{"formula": "Hf2ZrTiO8", "sg": "P-42m", "case": "-2.4% biaxial strain in the (001) plane", "xc": "PBEsol", "effective mass of electrons [m₀]": 2.11}